formula; symmetry; case; functional; cell volume per atom [A^3/atom]
Mg3SSe2; Immm, no. 71; at 2.5 GPa; PBEsol; 18.6